[scalar-relativistic r2SCAN] an isolated pair of neutral Tc and Pd atoms, lowest electronic state found, positive if the Pd end is positive: dipole moment (0.3 Å apart) = -0.22 D, dipole moment (0.35 Å apart) = -1.98 D, dipole moment (0.4 Å apart) = -1.21 D, dipole moment (0.45 Å apart) = -1.33 D, dipole moment (0.5 Å apart) = -2.21 D, dipole moment (0.6 Å apart) = -2.07 D
[PBE0-D3(BJ)] gaseous Si(vinyl)(OMe)3: dipole moment = 1.08 D, HOMO energy = -7.96 eV, theoretical HOMO-LUMO gap = 7.42 eV, zero-point energy = 450.7 kJ/mol, standard entropy at 298 K = 478 J/(mol K), harmonic wavenumber of the strongest infrared band = 1146 cm-1
[PBE0-D3(BJ)] gaseous HfCl3(OH): dipole moment = 2.77 D, HOMO energy = -9.31 eV, theoretical HOMO-LUMO gap = 7.90 eV, zero-point energy = 41.4 kJ/mol, standard entropy at 298 K = 388 J/(mol K), harmonic wavenumber of the strongest infrared band = 4019 cm-1
[scalar-relativistic r2SCAN] single gas-phase pair of neutral S and Cd atoms, lowest electronic state found, positive if the Cd end is positive: dipole moment (0.6 Å apart) = 1.33 D, dipole moment (0.7 Å apart) = -2.43 D, dipole moment (0.8 Å apart) = -0.45 D, dipole moment (0.9 Å apart) = 0.40 D, dipole moment (1 Å apart) = 0.91 D, dipole moment (1.1 Å apart) = 1.31 D
[ωB97M-V without VV10//ωB97X-D3(BJ)] gaseous BEt2, name: diethylboron: dipole moment = 1.12 D
[ωB97M-V without VV10//ωB97X-D3(BJ)] gaseous MgCl(SMe), name: chloro(methanethiolato)magnesium: dipole moment = 1.60 D
[scalar-relativistic r2SCAN] an isolated pair of neutral Ge and Sr atoms, lowest electronic state found, positive if the Sr end is positive: dipole moment (2.2 Å apart) = 5.59 D, dipole moment (2.4 Å apart) = 2.84 D, dipole moment (2.6 Å apart) = 3.56 D
[scalar-relativistic r2SCAN] single gas-phase pair of neutral Mn and Zr atoms, lowest electronic state found, positive if the Zr end is positive: dipole moment (0.6 Å apart) = 0.68 D, dipole moment (0.7 Å apart) = -0.10 D, dipole moment (0.8 Å apart) = -0.35 D, dipole moment (0.9 Å apart) = 0.30 D, dipole moment (1 Å apart) = 0.82 D, dipole moment (1.1 Å apart) = 1.20 D
[ωB97M-V without VV10//ωB97X-D3(BJ)] gaseous Ir(O2CH)2, name: bis(formato)iridium: dipole moment = 0.00 D
[ωB97M-V without VV10//ωB97X-D3(BJ)] gaseous SnMe3(dmp), name: (3-dimethylaminopropyl)trimethyltin: dipole moment = 1.88 D
[PBE0-D3(BJ)] gaseous Si(CH2SiMe3)Cl3: dipole moment = 2.62 D, HOMO energy = -8.54 eV, theoretical HOMO-LUMO gap = 8.11 eV, zero-point energy = 378.6 kJ/mol, standard entropy at 298 K = 504 J/(mol K), harmonic wavenumber of the strongest infrared band = 859 cm-1
[PBE0-D3(BJ)] gaseous Pb(OMe)2: dipole moment = 2.77 D, HOMO energy = -7.12 eV, theoretical HOMO-LUMO gap = 5.06 eV, zero-point energy = 214.5 kJ/mol, standard entropy at 298 K = 387 J/(mol K), harmonic wavenumber of the strongest infrared band = 1101 cm-1
[ωB97M-V without VV10//ωB97X-D3(BJ)] gaseous GaMe2(SiCl3), name: dimethyl(trichlorosilyl)gallium: dipole moment = 3.10 D
[ωB97M-V without VV10//ωB97X-D3(BJ)] gaseous SiCl2(thf), name: dichloro(tetrahydrofuran)silicon: dipole moment = 6.35 D
[ωB97X-D3(BJ)] gaseous In(NH2NH)F2: dipole moment = 5.01 D
[PBE0-D3(BJ)] gaseous TiCl2(NH2)2: dipole moment = 3.44 D, HOMO energy = -7.93 eV, theoretical HOMO-LUMO gap = 5.63 eV, zero-point energy = 137.9 kJ/mol, standard entropy at 298 K = 382 J/(mol K), harmonic wavenumber of the strongest infrared band = 545 cm-1
[scalar-relativistic r2SCAN] an isolated pair of neutral Ne and Cd atoms, lowest electronic state found, positive if the Cd end is positive: dipole moment (1.1 Å apart) = -4.72 D, dipole moment (1.2 Å apart) = -4.82 D, dipole moment (1.3 Å apart) = -4.48 D, dipole moment (1.4 Å apart) = -4.09 D, dipole moment (1.5 Å apart) = -3.72 D, dipole moment (1.6 Å apart) = -3.36 D
[ωB97M-V without VV10//ωB97X-D3(BJ)] gaseous RhH(CO)4, name: tetracarbonylhydridorhodium: dipole moment = 0.75 D
[ωB97M-V without VV10//ωB97X-D3(BJ)] gaseous GeCl2I, name: dichloroiodogermyl radical: dipole moment = 1.28 D
[scalar-relativistic r2SCAN] single gas-phase pair of neutral B and Br atoms, lowest electronic state found, positive if the Br end is positive: dipole moment (0.4 Å apart) = -1.28 D, dipole moment (0.45 Å apart) = -0.98 D, dipole moment (0.5 Å apart) = -0.94 D, dipole moment (0.6 Å apart) = -0.70 D, dipole moment (0.7 Å apart) = -0.25 D, dipole moment (0.8 Å apart) = 3.25 D
[ωB97M-V without VV10//ωB97X-D3(BJ)] gaseous Zr(SiH3)Cl3, name: trichloro(silyl)zirconium: dipole moment = 0.52 D
[ωB97M-V without VV10//ωB97X-D3(BJ)] gaseous Si(O)HMe, name: hydrido(methyl)oxosilicon: dipole moment = 4.53 D
[PBE0-D3(BJ)] gaseous Zr(OtBu)4: dipole moment = 0.11 D, HOMO energy = -7.36 eV, theoretical HOMO-LUMO gap = 7.01 eV, zero-point energy = 1315.2 kJ/mol, standard entropy at 298 K = 836 J/(mol K), harmonic wavenumber of the strongest infrared band = 1068 cm-1
[scalar-relativistic r2SCAN] an isolated pair of neutral Mo and I atoms, lowest electronic state found, positive if the I end is positive: dipole moment (1.4 Å apart) = 0.27 D, dipole moment (1.5 Å apart) = -0.16 D, dipole moment (1.6 Å apart) = -1.05 D, dipole moment (1.8 Å apart) = -1.57 D, dipole moment (2 Å apart) = -2.05 D, dipole moment (2.2 Å apart) = -2.63 D
[ωB97X-D3(BJ)] gaseous CH3SiH2Si(CH3)2CH3: dipole moment = 1.00 D
[PBE0-D3(BJ)] gaseous W(C6H6)2: dipole moment = 0.00 D, HOMO energy = -3.87 eV, theoretical HOMO-LUMO gap = 3.20 eV, zero-point energy = 533.7 kJ/mol, standard entropy at 298 K = 396 J/(mol K), harmonic wavenumber of the strongest infrared band = 3201 cm-1
[ωB97M-V without VV10//ωB97X-D3(BJ)] gaseous PbH2, name: lead dihydride: dipole moment = 1.44 D
[scalar-relativistic r2SCAN] single gas-phase pair of neutral H and P atoms, lowest electronic state found, positive if the P end is positive: dipole moment (0.25 Å apart) = -0.70 D, dipole moment (0.3 Å apart) = -0.64 D, dipole moment (0.35 Å apart) = -0.63 D, dipole moment (0.4 Å apart) = -0.67 D, dipole moment (0.45 Å apart) = -0.75 D, dipole moment (0.5 Å apart) = -0.83 D
[scalar-relativistic r2SCAN] single gas-phase pair of neutral Kr and Ag atoms, lowest electronic state found, positive if the Ag end is positive: dipole moment (0.7 Å apart) = -2.42 D, dipole moment (0.8 Å apart) = -2.02 D, dipole moment (0.9 Å apart) = -1.70 D, dipole moment (1 Å apart) = -1.71 D, dipole moment (1.1 Å apart) = -1.69 D, dipole moment (1.2 Å apart) = -1.74 D
[ωB97M-V without VV10//ωB97X-D3(BJ)] gaseous HNC, name: hydrogen isocyanide: dipole moment = 3.05 D, mean static electronic polarizability = 2.73 Å³
[ωB97X-D3(BJ)] gaseous triplet RuH(OSiH2OSiH2OH)(tmm)(CO)2, tmm: trimethylenemethane (remark: a species has a lower, rearranged form; a species is a high-lying triplet, not what would really form): dipole moment = 3.89 D
[rev-vdW-DF2] gaseous ZrC17H35NO5, the monomer of Zr2(C8H14NO2)2(OiPr)6 (C8H14NO2 has SMILES COCCN=C(C)C=C(C)[O-]), from the crystal with space group P-1, 1 formula unit per primitive cell: dipole moment = 4.61 D